Calculated properties

## tetragonal La-Zn-Ga compound La5ZnGa2 (space group I4/mcm, no. 140)
r²SCAN results
worst-axis ρ0λ: 46.5 ×10⁻¹⁶ Ω m²
current spin polarization: 9 %

## Sr2NiPt4Si3 (space group P-4m2)
r²SCAN results
N(EF): 0.51 per eV per atom